Calculated properties

| crystal | space group | system | method | calculated lowest direct band-gap energy E_dir [eV] | experiment |
|---|---|---|---|---|---|
| Ge₂Si | C2/m | +0.5% isotropic strain within the (010) plane | HSE06@PBE | 0.859 | - |
| WSTe | P3̄m1 | -2.25% isotropic strain within the (0001) plane | PBE0 | 2.675 | - |
| Sn₃TeSSe₄ | Cm | - | r2SCAN | 0.955 | - |
| scheelite-type AgTcO₄ | - | - | PBEsol | 1.485 | - |
| MgZnSiGeO6 | R3 | +3% biaxial strain in the (0001) plane, other dimensions held | HSE06 | 4.684 | - |
| zinc-blende ScN | - | - | GW (G0W0@PBE) | 3.450 | ScN (rock-salt, Fm-3m): smallest direct gap 2.1 eV |
| ZnSiO₃ | C2/m | +3% uniaxial deformation along [010], cell otherwise fixed | PBEsol | 2.552 | - |
| RbMg₄ScAs₄ | P2/m | +3% isotropic strain within the (001) plane | HSE03 | 0.935 | - |